Calculated properties

r²SCAN gives an O atom (bonded to 1 Ga and 3 Zn; 3.50 Å from the defect) at interstitial H (charge -1; as a hydroxyl; nearest metals Zn at 2.2 Å, Zn at 2.3 Å, Zn at 2.3 Å, Zn at 2.4 Å and Zn at 2.5 Å) in amorphous ternary oxide containing gallium and zinc in a mole ratio of 1 to 5 (remark: not checked against measurements; a learned potential made the glass; it may ionize in a larger cell; metals trap two of the electrons, and in HSE06 such forms are almost never as stable as charge +1; without the cell's charged background, about 0.2 eV higher per unit of positive charge; with the core hole its sign may differ) an initial-state contribution to the O 1s binding energy shift from the average over O atoms in the defect-free film of 0.17 eV and an initial-state chemical shift of the O 1s XPS binding energy from the same atom's defect-free value of -0.09 eV.
r²SCAN predicts that an O atom (bonded to 4 In; 3.82 Å from the defect) at interstitial H (charge -1; as a hydroxyl; nearest metals In at 2.6 Å, In at 2.7 Å, In at 2.7 Å, In at 2.9 Å and In at 2.9 Å) in amorphous-phase In2O3 (remark: not checked against measurements; a learned potential made the glass; metals trap two of the electrons, and in HSE06 such forms are almost never as stable as charge +1; includes a lasting rearrangement of the glass; without the cell's charged background, about 0.2 eV higher per unit of positive charge; with the core hole its sign may differ) has an initial-state contribution to the O 1s binding energy shift from the average over O atoms in the defect-free film of 0.37 eV and an initial-state chemical shift of the O 1s XPS binding energy from the same atom's defect-free value of -0.07 eV.
r²SCAN predicts that an O atom (bonded to 1 In, 2 Ga and 1 Zn; 3.37 Å from the defect) at an O vacancy holding one H (charge -1; as H on metal; the missing O was bonded to 2 In, 1 Ga and 1 Zn; nearest metals Zn at 1.9 Å, In at 2.3 Å, In at 2.3 Å, Ga at 2.5 Å and In at 3.4 Å) in amorphous indium gallium zinc oxide with an atomic ratio of In:Ga:Zn = 1:2:1 (remark: not checked against measurements; a learned potential made the glass; it may ionize in a larger cell; metals trap two of the electrons, and in HSE06 such forms are almost never as stable as charge +1; without the cell's charged background, about 0.2 eV higher per unit of positive charge; with the core hole its sign may differ) has an initial-state contribution to the O 1s binding energy shift from the average over O atoms in the defect-free film of -0.15 eV and an initial-state chemical shift of the O 1s XPS binding energy from the same atom's defect-free value of -0.24 eV.
r²SCAN predicts that an O atom (bonded to 3 In and 1 Zn; to 2 In and 1 Zn without the defect; 3.00 Å from the defect) at an O vacancy (charge +2; the missing O was bonded to 4 In; nearest metals In at 2.4 Å, In at 2.4 Å, In at 2.5 Å, In at 2.6 Å and Zn at 3.7 Å) in amorphous ternary oxide containing indium and zinc in a mole ratio of 5 to 1 (remark: not checked against measurements; a learned potential made the glass; without the cell's charged background, about 0.2 eV higher per unit of positive charge; with the core hole its sign may differ) has an initial-state contribution to the O 1s binding energy shift from the average over O atoms in the defect-free film of 0.39 eV and an initial-state chemical shift of the O 1s XPS binding energy from the same atom's defect-free value of 0.42 eV.
r²SCAN gives an O atom (bonded to 1 In and 2 Ga; 3.43 Å from the defect) at an O vacancy holding two H (charge +2; as one H on metal and a hydroxyl; the missing O was bonded to 2 In and 2 Ga; nearest metals Ga at 1.8 Å, Ga at 1.9 Å, In at 2.7 Å, In at 3.2 Å and Ga at 3.5 Å) in amorphous ternary oxide containing indium and gallium in a mole ratio of 2 to 1 (remark: not checked against measurements; a learned potential made the glass; includes a lasting rearrangement of the glass; without the cell's charged background, about 0.2 eV higher per unit of positive charge; with the core hole its sign may differ) an initial-state contribution to the O 1s binding energy shift from the average over O atoms in the defect-free film of -0.46 eV and an initial-state chemical shift of the O 1s XPS binding energy from the same atom's defect-free value of 0.12 eV.
r²SCAN predicts that an O atom (bonded to 2 Ga and 2 Zn; 3.25 Å from the defect) at an O vacancy (charge +2; the missing O was bonded to 1 Ga and 3 Zn; nearest metals Zn at 1.7 Å, Ga at 2.3 Å, Ga at 2.6 Å, Zn at 2.8 Å and Zn at 2.8 Å) in amorphous In-Ga-Zn oxide (In:Ga:Zn = 1:3:6) (remark: not checked against measurements; a learned potential made the glass; includes a lasting rearrangement of the glass; without the cell's charged background, about 0.2 eV higher per unit of positive charge; with the core hole its sign may differ) has an initial-state contribution to the O 1s binding energy shift from the average over O atoms in the defect-free film of 0.75 eV and an initial-state chemical shift of the O 1s XPS binding energy from the same atom's defect-free value of -0.30 eV.
r²SCAN predicts that an O atom (bonded to 1 In and 2 Ga; 3.49 Å from the defect) at interstitial H (charge -1; as H on metal; nearest metals Zn at 1.8 Å, In at 1.8 Å, In at 2.7 Å, Zn at 3.3 Å and Zn at 3.3 Å) in amorphous In-Ga-Zn oxide (In:Ga:Zn = 3:2:1) (remark: not checked against measurements; a learned potential made the glass; usually not the lowest form at this charge; without the cell's charged background, about 0.2 eV higher per unit of positive charge; with the core hole its sign may differ) has an initial-state contribution to the O 1s binding energy shift from the average over O atoms in the defect-free film of 0.20 eV and an initial-state chemical shift of the O 1s XPS binding energy from the same atom's defect-free value of 0.02 eV.
r²SCAN gives an O atom (bonded to 4 In; to 3 In without the defect; 3.54 Å from the defect) at an O vacancy with one H 3.6 Å away (charge -1; as H on metal; the missing O was bonded to 3 In and 1 Ga; the metals nearest to the vacant site are Ga at 1.3 Å, In at 1.7 Å, In at 2.6 Å, In at 2.6 Å and In at 3.7 Å) in amorphous ternary oxide containing indium and gallium in a mole ratio of 3 to 1 (remark: not checked against measurements; a learned potential made the glass; metals trap two of the electrons, and in HSE06 such forms are almost never as stable as charge +1; without the cell's charged background, about 0.2 eV higher per unit of positive charge; with the core hole its sign may differ) an initial-state contribution to the O 1s binding energy shift from the average over O atoms in the defect-free film of 0.15 eV and an initial-state chemical shift of the O 1s XPS binding energy from the same atom's defect-free value of 0.18 eV.
r²SCAN gives an O atom (bonded to 3 Ga; 3.56 Å from the defect) at interstitial H (charge -1; as a hydroxyl; nearest metals Ga at 2.5 Å, Ga at 2.5 Å, Ga at 2.8 Å, Ga at 2.9 Å and Ga at 3.1 Å) in amorphous Ga2O3 (remark: not checked against measurements; a learned potential made the glass; metals trap two of the electrons; without the cell's charged background, about 0.2 eV higher per unit of positive charge; with the core hole its sign may differ) an initial-state contribution to the O 1s binding energy shift from the average over O atoms in the defect-free film of 0.18 eV and an initial-state chemical shift of the O 1s XPS binding energy from the same atom's defect-free value of 0.01 eV.
r²SCAN gives an O atom (bonded to 2 Ga and 1 Zn; 2.49 Å from the defect) at an O vacancy with one H 2.4 Å away (charge -1; as H on metal; the missing O was bonded to 3 In and 1 Ga; the metals nearest to the vacant site are Ga at 1.4 Å, In at 1.9 Å, In at 2.1 Å, In at 2.5 Å and Ga at 3.4 Å) in amorphous-phase InGaZnO4 (remark: not checked against measurements; a learned potential made the glass; it may ionize in a larger cell; metals trap two of the electrons, and in HSE06 such forms are almost never as stable as charge +1; without the cell's charged background, about 0.2 eV higher per unit of positive charge; with the core hole its sign may differ) an initial-state contribution to the O 1s binding energy shift from the average over O atoms in the defect-free film of 0.07 eV and an initial-state chemical shift of the O 1s XPS binding energy from the same atom's defect-free value of -0.44 eV.
r²SCAN gives an O atom (bonded to 3 Ga; to 1 In and 3 Ga without the defect; 2.53 Å from the defect) at an O vacancy (charge 0; the missing O was bonded to 3 Ga; nearest metals Ga at 1.6 Å, Ga at 1.7 Å, Ga at 2.3 Å, Ga at 2.9 Å and Ga at 3.1 Å) in amorphous In-Ga oxide (In:Ga = 1:2) (remark: not checked against measurements; a learned potential made the glass; with the core hole its sign may differ) an initial-state contribution to the O 1s binding energy shift from the average over O atoms in the defect-free film of -0.17 eV and an initial-state chemical shift of the O 1s XPS binding energy from the same atom's defect-free value of 0.17 eV.
r²SCAN predicts that an O atom (bonded to 1 Ga and 2 Zn; 3.44 Å from the defect) at interstitial H (charge -1; as a hydroxyl; nearest metals Zn at 2.4 Å, Zn at 2.4 Å, In at 2.6 Å, In at 2.7 Å and Ga at 3.1 Å) in amorphous In-Ga-Zn oxide (In:Ga:Zn = 5:1:6) (remark: not checked against measurements; a learned potential made the glass; it may ionize in a larger cell; metals trap two of the electrons, and in HSE06 such forms are almost never as stable as charge +1; without the cell's charged background, about 0.2 eV higher per unit of positive charge; with the core hole its sign may differ) has an initial-state contribution to the O 1s binding energy shift from the average over O atoms in the defect-free film of -0.21 eV and an initial-state chemical shift of the O 1s XPS binding energy from the same atom's defect-free value of -0.06 eV.
r²SCAN gives an O atom (bonded to 3 Ga; 3.18 Å from the defect) at an O vacancy (charge 0; the missing O was bonded to 2 Ga and 1 Zn; nearest metals Ga at 1.6 Å, Ga at 1.7 Å, Zn at 2.6 Å, Ga at 3.0 Å and Ga at 3.3 Å) in amorphous Ga-Zn oxide (Ga:Zn = 5:1) (remark: not checked against measurements; a learned potential made the glass; with the core hole its sign may differ) an initial-state contribution to the O 1s binding energy shift from the average over O atoms in the defect-free film of -0.34 eV and an initial-state chemical shift of the O 1s XPS binding energy from the same atom's defect-free value of -0.02 eV.
r²SCAN gives an O atom (bonded to 2 In, 1 Ga and 1 Zn; 2.15 Å from the defect) at an O vacancy with one H 6.0 Å away (charge -1; as H on metal; the missing O was bonded to 1 In and 2 Ga; the metals nearest to the vacant site are In at 2.0 Å, Zn at 2.3 Å, Ga at 2.5 Å, Ga at 3.0 Å and In at 3.1 Å) in amorphous indium gallium zinc oxide with an atomic ratio of In:Ga:Zn = 2:3:1 (remark: not checked against measurements; a learned potential made the glass; it may ionize in a larger cell; metals trap two of the electrons, and in HSE06 such forms are almost never as stable as charge +1; without the cell's charged background, about 0.2 eV higher per unit of positive charge; with the core hole its sign may differ) an initial-state contribution to the O 1s binding energy shift from the average over O atoms in the defect-free film of 0.13 eV and an initial-state chemical shift of the O 1s XPS binding energy from the same atom's defect-free value of 0.68 eV.
r²SCAN predicts that an O atom (bonded to 3 Ga; 3.03 Å from the defect) at an O vacancy holding one H (charge +1; as H on metal; the missing O was bonded to 1 In and 2 Ga; nearest metals Ga at 1.9 Å, Ga at 2.1 Å, In at 2.2 Å, Ga at 3.6 Å and Ga at 3.6 Å) in amorphous ternary oxide containing indium and gallium in a mole ratio of 1 to 5 (remark: not checked against measurements; a learned potential made the glass; without the cell's charged background, about 0.2 eV higher per unit of positive charge; with the core hole its sign may differ) has an initial-state contribution to the O 1s binding energy shift from the average over O atoms in the defect-free film of -0.33 eV and an initial-state chemical shift of the O 1s XPS binding energy from the same atom's defect-free value of 0.02 eV.
r²SCAN gives an O atom (bonded to 3 In and 1 Ga; 3.97 Å from the defect) at interstitial H (charge +1; as a hydroxyl; nearest metals In at 2.5 Å, Ga at 2.7 Å, In at 2.7 Å, In at 2.8 Å and Ga at 2.9 Å) in amorphous ternary oxide containing indium and gallium in a mole ratio of 1 to 1 (remark: not checked against measurements; a learned potential made the glass; without the cell's charged background, about 0.2 eV higher per unit of positive charge; with the core hole its sign may differ) an initial-state contribution to the O 1s binding energy shift from the average over O atoms in the defect-free film of -0.32 eV and an initial-state chemical shift of the O 1s XPS binding energy from the same atom's defect-free value of 0.03 eV.